* monoclinic Y(SeO3)2 in P2_1/c: DFT (r2SCAN) ⟨q_Bader⟩(Y) 2.35 e, ⟨q_Bader⟩(Se) 2.24 e, ⟨q_Bader⟩(O) -1.14 e
* hexagonal Sc3ZnGa3Ge2 in P-62m: DFT (r2SCAN) ⟨q_Bader⟩(Sc) 1.48 e, ⟨q_Bader⟩(Zn) -0.49 e, ⟨q_Bader⟩(Ga) -0.34 e, ⟨q_Bader⟩(Ge) -1.46 e
* orthorhombic MgMnVS4 in Imm2: DFT (r2SCAN) ⟨q_Bader⟩(Mg) 1.67 e, ⟨q_Bader⟩(Mn) 1.37 e, ⟨q_Bader⟩(V) 1.55 e, ⟨q_Bader⟩(S) -1.15 e
* tetragonal BaIr2Ga2 in I4/mmm: DFT (r2SCAN) ⟨q_Bader⟩(Ba) 1.31 e, ⟨q_Bader⟩(Ir) -0.93 e, ⟨q_Bader⟩(Ga) 0.28 e
* orthorhombic La2PtGa3 in Fmmm: DFT (r2SCAN) ⟨q_Bader⟩(La) 1.55 e, ⟨q_Bader⟩(Pt) -1.49 e, ⟨q_Bader⟩(Ga) -0.54 e
* tetragonal Sr2Cu4InGa3 in P-4m2: DFT (r2SCAN) ⟨q_Bader⟩(Sr) 1.38 e, ⟨q_Bader⟩(Cu) -0.49 e, ⟨q_Bader⟩(In) -0.05 e, ⟨q_Bader⟩(Ga) -0.24 e
* triclinic Tl2MnPuCl8 in P-1: r2SCAN+U ⟨q_Bader⟩(Tl) 0.80 e, ⟨q_Bader⟩(Mn) 1.46 e, ⟨q_Bader⟩(Pu) 2.29 e, ⟨q_Bader⟩(Cl) -0.67 e
* Ca3CeTh2P6 in C2/m: r2SCAN+rVV10 ⟨q_Bader⟩(Ca) 1.46 e, ⟨q_Bader⟩(Ce) 1.73 e, ⟨q_Bader⟩(Th) 2.08 e, ⟨q_Bader⟩(P) -1.71 e
* orthorhombic NbCoB3 in Cmcm: DFT (r2SCAN) ⟨q_Bader⟩(Nb) 1.48 e, ⟨q_Bader⟩(Co) 0.24 e, ⟨q_Bader⟩(B) -0.57 e
* triclinic Zn3Mn2Ta6O20 in P1: r2SCAN+U ⟨q_Bader⟩(Zn) 1.39 e, ⟨q_Bader⟩(Mn) 1.58 e, ⟨q_Bader⟩(Ta) 3.03 e, ⟨q_Bader⟩(O) -1.28 e
* Ag4(SO4)Te in P213: DFT (r2SCAN) ⟨q_Bader⟩(Ag) 0.43 e, ⟨q_Bader⟩(Te) -0.16 e, ⟨q_Bader⟩(S) 4.03 e, ⟨q_Bader⟩(O) -1.40 e
* monoclinic Pd8AuP2 in C2/m: DFT (r2SCAN) ⟨q_Bader⟩(Pd) 0.00 e, ⟨q_Bader⟩(Au) -0.25 e, ⟨q_Bader⟩(P) 0.13 e